Simulation summary

We ran DFT (r2SCAN) on cleavage through a sheet of Bi on Si sites in the (100) plane of Si (space group Fd-3m) (1.69 Bi per nm² or 1 per 4 primitive cells of the plane, neutral cell, cut between atomic planes 1.36 Å apart) (remark: not checked against measurements) and found that its change in unrelaxed cleavage energy per Bi atom with respect to the pristine crystal is -3.79 eV, its critical cleavage stress σc for rigid separation is 29.2 GPa and its peak traction change Δσ_max/σ_max,0 relative to the pure crystal is -13.5 %. When decohesion at a (111) layer of bismuth atoms substituting for aluminum in Al (space group Fm-3m) (3.63 Bi per nm² or 1 per 4 primitive cells of the plane, neutral cell, cut between atomic planes 2.30 Å apart) is calculated with RPBE on rescaled r2SCAN geometries (remark: not checked against measurements; the guests' form in the crystal is probably only metastable), the change in unrelaxed cleavage energy per Bi atom with respect to the pristine crystal is -0.93 eV, the critical stress σc for rigid cleavage, estimated at the r²SCAN peak-stress opening is 6.98 GPa and the relative change in peak traction compared with the pure crystal, estimated at the r2SCAN peak opening is -35.4 %. We ran PBEsol on rescaled r2SCAN geometries on decohesion at a (111) layer of bismuth atoms substituting for copper in Cu (space group Fm-3m) (4.52 Bi per nm² or 1 per 4 primitive cells of the plane, neutral cell, cut between atomic planes 2.06 Å apart) (remark: not checked against measurements; the guests by themselves already part the crystal) and found that its change in unrelaxed cleavage energy per Bi atom with respect to the pristine crystal is -3.04 eV, its critical stress σc for rigid cleavage, estimated at the r²SCAN peak-stress opening is 7.18 GPa and its relative change in peak traction compared with the pure crystal, estimated at the r2SCAN peak opening is -69.7 %.